Simulation summary

cubic perovskite BaRuO3 in Pm-3m was studied in r2SCAN meta-GGA, where its shear modulus G equals 100 GPa and its modulus of elasticity equals 252 GPa.
pyrochlore tungsten(VI) oxide was studied in r2SCAN+U, where its shear modulus G equals 111 GPa and its modulus of elasticity equals 262 GPa.
Within r2SCAN meta-GGA, Cr4CuS8Sc in F-43m is found to have a shear modulus G of 33 GPa and a modulus of elasticity of 89 GPa.
Ni4Sb3Te2 in P-6m2 was studied in r2SCAN meta-GGA, where its shear modulus G equals 23 GPa and its modulus of elasticity equals 61 GPa.
Within r2SCAN+rVV10, RbNaCrSe2 in P21/m is found to have a shear modulus G of 14 GPa and a modulus of elasticity of 36 GPa.
Cu2FeRh3O7 in P63/mmc was studied in r2SCAN+U, where its shear modulus G equals 55 GPa and its modulus of elasticity equals 150 GPa.
Within r2SCAN meta-GGA, Cu3Ga2MnSe6 in Fdd2 is found to have a shear modulus G of 24 GPa and a modulus of elasticity of 65 GPa.
CoN8Ti7 in Fm-3m was studied in r2SCAN meta-GGA, where its shear modulus G equals 189 GPa and its modulus of elasticity equals 464 GPa.
Within r2SCAN meta-GGA, C7Nb10 in C2/m is found to have a shear modulus G of 137 GPa and a modulus of elasticity of 345 GPa.
SSe2Y3 in Immm was studied in r2SCAN meta-GGA, where its shear modulus G equals 41 GPa and its modulus of elasticity equals 105 GPa.
Within r2SCAN meta-GGA, diphosphorus pentoxide in Fdd2 is found to have a shear modulus G of 25 GPa and a modulus of elasticity of 64 GPa. In the lab, P2O5 (amorphous) shows a shear modulus of 12.1 GPa and a Young's modulus of 31.3 GPa (293 K).
Within r2SCAN meta-GGA, Fe8GaGe2 in Immm is found to have a shear modulus G of 39 GPa and a modulus of elasticity of 107 GPa.